First-principles data

Pb4CdTeSe4 [I4/m] by GFN1-xTB (tight binding) (remark: without LO-TO splitting) → highest Γ-point phonon frequency 181 cm-1
TiPt2In [P4/mmm] by SOGGA → E_f -0.68 eV/atom
Sc2HfVO [P4/mmm] by CHGNet 0.3.0 (machine-learned potential) (remark: not the ground state) → elastic stiffness c44 38.02 GPa, isotropic Poisson ratio (VRH) 0.370, longitudinal wave speed cL in a polycrystal 5.219 km/s, S-wave velocity of the polycrystalline material 2.368 km/s, θD from the mean sound velocity 304.8 K
AlB2N3 [Imm2], at p = 20 GPa by PBEsol on HSE06 bands+SOC → mean mobility of electrons over crystal directions at 300 K 646.0 cm² V⁻¹ s⁻¹, directionally averaged hole mobility at 300 K 134.7 cm² V⁻¹ s⁻¹